Computed values

(2×1) Ge(100) with one hydrogen atom chemisorbed on each atom of the surface dimers, etch step (*Ge)2(*GeH)GeBr + HCl(g) → (*Ge)2GeBrCl + *GeH2 (HCl breaking the Ge-Ge dimer bond), 1.28 nm² surface cell
functional: transition-state theory on rev-vdW-DF2//r²SCAN+rVV10
remark: r2SCAN+rVV10 missed its lab check on barriers; a lower path may exist
log10 of the reaction rate per free site in s⁻¹ from the gas phase at 1 Torr and 25 °C: -14.7
log10 of the reaction rate per free site in s⁻¹ from the gas phase at 1 Torr and 250 °C: -7.0
log10 of the reaction rate per free site in s⁻¹ from the gas phase at 1 Torr and 600 °C: -2.8
log10 of the forward rate constant (s⁻¹) at 25 °C, starting from the adsorbed reactant: -9.5
log10 of the forward rate constant (s⁻¹) at 250 °C, starting from the adsorbed reactant: -0.2
log10 of the forward rate constant (s⁻¹) at 600 °C, starting from the adsorbed reactant: 4.8

OH-terminated α-cristobalite SiO2(101), 4.9 single SiOH/nm², reaction O-Ni(dmamp)* + H2O → O-Ni(OH)* + Hdmamp (co-reactant's ligand exchange; following O-H* + Ni(dmamp)2 → O-Ni(dmamp)* + Hdmamp; the grafted Ni is bonded to one O and one OH of the surface; dmamp = 1-dimethylamino-2-methyl-2-propoxo), 1.63 nm² surface cell
functional: transition-state theory on rev-vdW-DF2//r²SCAN+rVV10
remark: r2SCAN+rVV10 missed its lab check on barriers; a lower path may exist; a spin crossing wasn't calculated; its electronic state is in doubt; the products lie above the transition state; the reference surface isn't in its lowest form; the reference surface relaxed to a lower form
log10 of the reaction rate per free site in s⁻¹ from the gas at 1 Torr and 100 °C: 3.4
log10 of the reaction rate per free site in s⁻¹ from the gas at 1 Torr and 200 °C: 3.0
log10 of the reaction rate per free site in s⁻¹ from the gas at 1 Torr and 300 °C: 2.8
log10 of the reaction rate per free site in s⁻¹ from the gas at 1 Torr and 400 °C: 2.6

(111) surface of silicon with every outermost atom terminated by a single hydrogen atom, etch step (*Si)GeH2Cl + H2O(g) → *SiH + GeH2Cl(OH)(g) (H2O breaking the last Ge-Si back bond), 1.15 nm² surface cell
functional: transition-state theory on rev-vdW-DF2//r²SCAN+rVV10
remark: r2SCAN+rVV10 missed its lab check on barriers; a lower path may exist
log10 of the reaction rate per free site in s⁻¹ from the gas phase at 1 Torr and 25 °C: -23.1
log10 of the reaction rate per free site in s⁻¹ from the gas phase at 1 Torr and 250 °C: -12.3
log10 of the reaction rate per free site in s⁻¹ from the gas phase at 1 Torr and 600 °C: -6.4
log10 of the forward rate constant (s⁻¹) at 25 °C, starting from the adsorbed reactant: -17.8
log10 of the forward rate constant (s⁻¹) at 250 °C, starting from the adsorbed reactant: -5.8

β-Si3N4(0001) (NH2: 6.0 nm⁻², NH: 6.0 nm⁻²), etch step (*N)2(*NH)Si(OCH3) + H2O(g) → (*N)2(*NH)Si(OH) + CH3OH(g) (H2O replacing OCH3), 1.50 nm² surface cell
functional: transition-state theory on RPBE//r²SCAN+rVV10
remark: r2SCAN+rVV10 missed its lab check on barriers; a lower path may exist
log10 of the reaction rate per free site in s⁻¹ from the gas phase at 1 Torr and 25 °C: -39.2
log10 of the reaction rate per free site in s⁻¹ from the gas phase at 1 Torr and 250 °C: -21.7
log10 of the reaction rate per free site in s⁻¹ from the gas phase at 1 Torr and 600 °C: -12.2